crystal & space group & method & remark & net magnetic moment μ [μ_B/atom] \\
\hline
Lu1 Pt1 & Cmcm, no. 63 & r2SCAN & - & 0.00 \\
As1 Pd1 Te1 & P213, no. 198 & PBE & - & 0.00 \\
Lu1 Pa9 & P4/nmm, no. 129 & PBEsol & - & 0.00 \\
Hf2 Ni1 S6 & P-3m1, no. 164 & r2SCAN+rVV10 & - & 0.00 \\
Al1 B1 Cd1 Se4 & I-4, no. 82 & r2SCAN+rVV10 & - & 0.00 \\
Au3 In2 & P-3m1, no. 164 & r2SCAN+rVV10 & - & 0.00 \\
As2 Na2 Pd1 & Cmcm, no. 63 & r2SCAN & - & 0.00 \\
Dy5 Pd2 Sb1 & I4/mcm, no. 140 & r2SCAN & 4f moments left out & 0.00 \\
Ag1 Ca3 Ni8 & R3m, no. 160 & r2SCAN & - & 0.21 \\
B1 Cu1 S2 & Pna21, no. 33 & r2SCAN & - & 0.00 \\
Cl12 Li2 Pb1 Zn3 & P2/m, no. 10 & rev-vdW-DF2 & - & 0.00 \\
O3 Pd1 Sr2 & Immm, no. 71 & r2SCAN+rVV10 & - & 0.00 \\
N1 Na3 O4 & P-421c, no. 114 & r2SCAN & - & 0.00 \\
AlB2-type ThAl2 & - & r2SCAN+rVV10 & - & 0.00 \\
SrYPd2 & Pmmn & r2SCAN & - & 0.00 \\
La1 O6 Ta1 Zr1 & P312, no. 149 & r2SCAN+rVV10 & - & 0.00 \\